Calculations on the 60 Zn atoms in amorphous gallium zinc oxide with an atomic Ga:Zn ratio of 1:5 (sample 5, generated by quenching, no defect introduced) with r²SCAN (remark: not checked against measurements; a learned potential made the glass) yield a mean initial-state Zn 1s binding-energy shift (of the 52 bonded to 4 O, relative to the mean of all) of 0.00 eV and a mean initial-state Zn 1s binding-energy shift (of the 6 bonded to 5 O, relative to the mean of all) of -0.18 eV.